formula, case, functional, remark, result
amorphous In-Ga-Zn oxide (In:Ga:Zn = 1:3:6), "In atom (bonded to 5 O and 1 H; to 5 O without the defect; 1.91 Å from the defect) at interstitial H (charge -1; as H on metal; nearest metals Zn at 1.7 Å, In at 1.9 Å, Zn at 2.8 Å, Zn at 2.9 Å and Zn at 3.2 Å)", r²SCAN, "not checked against measurements; a learned potential made the glass; usually not the lowest form at this charge; without the cell's charged background, about 0.2 eV higher per unit of positive charge; with the core hole its sign may differ", initial-state In 1s binding-energy shift (relative to its element's mean in the defect-free film) -0.26 eV; initial-state In 1s binding-energy shift (relative to the same atom without the defect) -0.24 eV
two-atom system of uncharged Kr and Cd in free space, "lowest state found, referenced to the free atoms", scalar-relativistic CCSD(T), not checked against measurements, interaction energy (0.45 Å apart) 3512.2 eV; interaction energy (0.5 Å apart) 2533.1 eV; interaction energy (0.6 Å apart) 1433.3 eV; interaction energy (0.7 Å apart) 868.0 eV; interaction energy (0.8 Å apart) 533.9 eV; interaction energy (0.9 Å apart) 327.5 eV
Sn in place of one Al atom 5.4 Å below the Al-terminated Al3Ti(110) surface, -, rev-vdW-DF2, -, height of Sn above the clean surface's top atoms -5.31 Å; displacement of Sn from the lattice site 0.05 Å; distance from Sn to the nearest Al 2.77 Å; distance from Sn to the nearest Ti 2.87 Å; Bader charge of Sn -1.33 e; largest displacement of a host atom 0.13 Å
scission of CH3CH(CH3)O* into CH3CHCH3* and O* on γ-TiAl(110) terminated by Al, -, optB88-vdW//rev-vdW-DF2, the same calculation in rev-vdW-DF2 missed its lab check, activation barrier from the adsorbed reactant 0.88 eV